Computed values

non-crystalline In-Zn oxide of metal composition In:Zn = 1:2, In atom (bonded to 4 O; 3.59 Å from the defect) at an O vacancy holding two H (charge 0; as two H on metals; the missing O was bonded to 1 In and 3 Zn; nearest metals Zn at 1.8 Å, In at 1.8 Å, Zn at 2.2 Å, Zn at 2.7 Å and In at 3.2 Å) by r²SCAN (remark: not checked against measurements; a learned potential made the glass; with the core hole its sign may differ) -> ΔE_B(In 1s, initial state) with respect to the pristine-film In average 0.27 eV, In 1s binding energy shift in the initial-state approximation, relative to the same atom without the defect 0.11 eV
W(110), with half a layer of O in threefold hollows (2×1), band of the antisymmetric N-C stretch of CH3 bonded to N (mixed with the rock of CH3 bonded to N; one mode per cell) at the reacting site after the step SiMe3(NMe2) → SiMe3* + NMe2*, 1.1 nm² cell by rev-vdW-DF2 (remark: the product may have lower forms) -> mean bond length ⟨r⟩ of the stretching bonds 1.473 angstrom
amorphous In-Ga oxide (In:Ga = 1:2), Ga atom (bonded to 4 O; 3.63 Å from the defect) at an O vacancy holding one H (charge -1; as H on metal; the missing O was bonded to 2 In and 1 Ga; nearest metals In at 1.9 Å, In at 1.9 Å, Ga at 1.9 Å, In at 3.3 Å and Ga at 3.5 Å) by r²SCAN (remark: such values missed their lab check; a learned potential made the glass; metals trap two of the electrons, and in HSE06 such forms are almost never as stable as charge +1; the sign means little, as η is near 1) -> ⁷¹Ga quadrupole coupling constant (C_Q) -8.1 MHz, electric-field-gradient (EFG) asymmetry η 0.91
hydroxylated monoclinic HfO2(-111), with 2.3 terminal OH and 2.3 bridging OH per nm², ordered monolayer of the aminosilane C8H21NSi (O-H* + R-SiMe2(NMe2) → O-SiMe2R* + HNMe2, R = butyl), 2.29 molecules per nm², 1 per cell by BEEF-vdW on rev-vdW-DF2 geometries (remark: not checked against measurements) -> energy change per molecule on reaction of the gas with the uncoated surface (negative if energy is released) -1.15 eV
ligand-loss step (cyclo[C(CH2CH2)CHCHCHCH])Ir(COD)(ad) → cyclo[C(CH2CH2)CHCHCHCH](ad) + Ir(COD)(ad) on the (100) facet of Ir, cod: 1,5-cyclooctadiene by harmonic transition-state theory on rev-vdW-DF2 (remark: this method missed its lab check on barriers; close to its periodic image, so may depend on the cell's size; the barrier may be far too high, as the path may not begin at the reactant's lowest pose; no saddle, as the path falls straight to the products) -> log10(k_rev/s⁻¹) at 300 °C, per site at unit coverages -2.4
solid Fe(C6H8P)(C5H5) (C6H8P has SMILES PCc1cc[cH-]c1), 4 formula units per primitive cell of the P21/c molecular crystal by r²SCAN+rVV10//rev-vdW-DF2 (remark: the same calculation in rev-vdW-DF2 missed its lab check on differences between like compounds) -> sublimation energy excluding zero-point and thermal contributions 98.4 kJ/mol, enthalpy of sublimation at 298 K 93.6 kJ/mol
a-InGaZnO (In:Ga:Zn = 2:1:2), In atom (with a share of the trapped electrons; neighbours O at 2.08, 2.15, 2.32, 2.33 and 2.47 Å; nearest metal In at 3.04 Å; 1.84 Å from the defect) at an O vacancy with one H 2.3 Å away (charge -1; as H on metal; the missing O was bonded to 2 In and 1 Zn; the metals nearest to the vacant site are In at 1.6 Å, In at 1.8 Å, Zn at 2.3 Å, Zn at 2.8 Å and Zn at 3.3 Å) by r²SCAN (remark: such values missed their lab check, which had only other elements; a learned potential made the glass; metals trap two of the electrons, and in HSE06 such forms are almost never as stable as charge +1) -> C_Q(¹¹⁵In) -282 MHz, electric-field-gradient (EFG) asymmetry η 0.49
Zr/o-Hf0.5Zr0.5O2/Zr stack in short circuit ((001)-oriented Pca2_1 film, (0001)-oriented metal), 8 cation planes thick, ordered alloy, hcp Zr strained to fit the film, abrupt single-domain model, polarization counted from cubic fluorite, polarized from bottom to top, with one O moved from the film's outermost layer into the electrode at the top interface, one per 79 Å², neutral cell, planes counted from the interface that the polarization points away from by r²SCAN+rVV10 (remark: not checked against measurements; the electrode is strained by up to 6.6%; an electrode reconstructed) -> mean net Bader charge on the cations of cation layer 7 2.65 e, mean net Bader charge on the cations of cation layer 8 1.89 e
Sn-doped GaSb (F-43m, 6.25% of Ga sites substituted, 1.1×10²¹ cm⁻³), neutral dopants in a periodic supercell, lattice constants fixed at the undoped r2SCAN+rVV10 values, without SOC by HSE06 on r²SCAN geometries (remark: not checked against measurements) -> free electrons per dopant 1, computed energy gap of the pure host crystal 0.838 eV
SiH3SiHSiH3 adsorbed on a silicon-terminated C54 TiSi2(111) surface already carrying 3.7 N(CH3)2 per square nanometer, supercell area of 1.36 nm² by rev-vdW-DF2 (remark: the surface itself rearranges; the layer rearranges into a higher form than its reference, and a lower one may exist) -> adsorbate net charge from Bader charge analysis -0.39 e, adsorption-induced work function change 0.63 eV, ω_max of the adsorbate (harmonic) 2147 cm⁻¹
MgF2 (110), ligand transfer F* + HBr → Br* + HF, which hands Br to a top Mg atom (originally bonded to 5 F), 1.58 nm² supercell by r²SCAN+rVV10 (remark: the ligand ends on another atom) -> ΔE_ZPE for the reaction, from isolated reactants to isolated products 0.05 eV
non-crystalline In-Zn oxide of metal composition In:Zn = 5:1, O atom (bonded to 3 In and 1 Zn; to 4 In and 1 Zn without the defect; 3.60 Å from the defect) at an O vacancy (charge 0; the missing O was bonded to 2 In and 1 Zn; nearest metals In at 1.2 Å, In at 2.1 Å, Zn at 2.2 Å, Zn at 3.1 Å and In at 3.4 Å) by r²SCAN (remark: such values missed their lab check; a learned potential made the glass) -> oxygen-17 quadrupolar coupling C_Q -2.57 MHz, electric-field-gradient (EFG) asymmetry η 0.67
wurtzite Zn0.67Mg0.33O with Sc on 12.5% of the cation sites and compensating vacancies on 6.25% of the cation sites, stress-free, one quasi-random Zn23Mg16Sc6O48 cell, single domain by r²SCAN+rVV10 (remark: this method missed its lab check; functionals disagree widely) -> effective d33,f of a film clamped by its substrate, along c 43.50 pm/V
CH2CCHC on Al/Ru-terminated RuAl(110) by RPBE//rev-vdW-DF2 (remark: the same calculation in rev-vdW-DF2 missed its lab check) -> formation energy (reference species: CH4(g), H2(g)) 5.57 eV
amorphous SiO2 with 4.1 Si-CH3 per nm², one impact of a neutral 35 eV Ar atom, incident along the normal, aimed at a point 0.1 Å from the middle of the widest gap between the top atoms, on a line that passes 1.83 Å from O 1.7 Å below the top and 1.53 Å from O 2.5 Å below the top, slab at 0 K by r²SCAN molecular dynamics (remark: not checked against measurements; the total energy wasn't well conserved; one trajectory, not a mean; a learned potential made the glass) -> kinetic energy E_k of Ar after scattering from the surface 1.04 eV, percentage of initial kinetic energy retained by the reflected argon 3.0 %
cubic rhodium metal in Fm-3m, (111) cleavage with Hf replacing Rh atoms at the fracture plane, Hf areal density 4.0 nm⁻², i.e. 1 per 4 in-plane primitive cells, uncharged cell, interlayer spacing 2.19 Å at the cut by r²SCAN (remark: r2SCAN probably overstates the clean faces' magnetism) -> maximum local magnetic moment at a rigid opening of 2.2 Å 0.51 μ_B, maximum local magnetic moment at large rigid separation 0.50 μ_B
the gas-phase ligand exchange Zr(N(CH3)2)4 + AlCl3 → Zr(N(CH3)2)3Cl + Al(N(CH3)2)Cl2 by ωB97X-D3(BJ) -> d(Zr–Cl) of the new bond in the first product 2.42 angstrom, Zr–Cl Mayer bond order in the first product (new bond) 0.97, partial atomic charge (Hirshfeld) on Zr in product 1 0.62 e, new Al–N bond length in the second product 1.75 angstrom, Mayer bond index for the Al-N bond formed in the second product 1.25, Al Hirshfeld charge (product 2) 0.55 e
freestanding (010)-oriented monoclinic ZrO2 (P21/c) thin film with a thickness of 6 cation layers, 1 × (2 N replacing 3 O) per surface in a 27 Å² cell by one-shot HSE06 on r²SCAN+rVV10 orbitals and geometries (remark: not checked against measurements) -> surface energy per unit area (mean of both faces, relative to the crystal and free NH3 and H2O at 0 K) 4.55 J m⁻², energy above the monoclinic bulk (space group P21/c), with NH3 and H2O referenced to the free molecules at 0 K 1267.7 meV per cation, total energy change from the clean film per replacement of 3 O by 2 N, with NH3 uptake and H2O release (exothermic if negative) 5.440 eV, ionisation potential shift relative to the clean slab (measured from the bulk valence band maximum, averaged over the two faces) -1.95 eV
nitrogen substituting for oxygen together with added hydrogen near the amorphous HfO2/amorphous InGa3Zn2O8 interface, 2.3 Å into the a-InGa3Zn2O8 from interface 1 by HSE (remark: one site in one model; the passivant doesn't stay bonded at the defect; its depth differs with its charge) -> M_tot (spin) for charge state +5 1 μ_B, largest atomic Hirshfeld spin population, on N, charge state +5 0.53 μ_B
Ni3Al in Pm-3m, L12 structure, in tension along [111], other stresses relaxed by RPBE (remark: past the first instability in PBEsol) -> true tensile stress σ at ε = 27.5% 29.5 GPa, true tensile stress σ at ε = 30% 28.9 GPa
wurtzite GaN in P63mc, In on Ga's site next to Si on Ga's site, charge +1, atom: In with 4 N at 2.10 to 2.15 Å, part of the defect by PBEsol ΔSCF on r²SCAN geometries (remark: such values missed their lab check, which had only other elements) -> In 3d BE shift referenced to the indium-on-gallium defect with charge 0 0.49 eV
aqueous SiHF2-SiH3 + H3O⁺ reaction (acid hydrolysis of the Si–Si bond in a cluster model of silicon), 3 added explicit waters, c(etchant) = 1 mol/L, along the associative path by ωB97M-V/SMD//B3LYP-D4 (remark: this method missed its lab check; probably too high, as the hydronium must stay beside the bond) -> gas-phase electronic contribution to ΔG‡ at 25 °C 229.8 kJ/mol, continuum solvation contribution to the Gibbs energy of activation at 25 °C -148.3 kJ/mol, zero-point component ΔE_ZPE of the Gibbs activation energy at 25 °C 10.8 kJ/mol, thermal enthalpy component of the free energy barrier at 25 °C -6.2 kJ/mol, −TΔS contribution to ΔG‡ at 25 °C 64.6 kJ/mol
Mg at the Σ7(321)[-111] symmetric tilt GB in bcc Mo, substitutional at Mo site, 5.38 solute atoms/nm² by PBEsol + Landauer transport (remark: the same calculation in r2SCAN missed its lab check on pure metals' clean boundaries; the solute changed the boundary's structure; may not be converged) -> impurity-induced excess boundary resistance (resistance × area) 0.266 fΩ m², Sharvin-corrected specific resistance 1.00 fΩ m², mean electron reflection probability 55.3 %, specific Landauer conductance (per unit area) 0.5507 ×10¹⁵ S/m²
HfZrO4 in Pc, C on O's site next to Y on Zr's site, polar orthorhombic phase, Hf and Zr in alternate (001) planes, charge +2, spin 1/2, on the O site with 2 Hf and 2 Zr at a mean 2.19 Å, about C1 symmetry, nucleus: O with 1 C at 1.39 Å, 2 Zr at 2.19 to 2.36 Å and 1 Hf at 2.27 Å, 1.39 Å from the atom with the most spin by r²SCAN on HSE06 geometries -> nuclear quadrupole coupling constant of ¹⁷O -6.79 MHz, integrated spin magnetization in the atom's Voronoi volume 0.081 electrons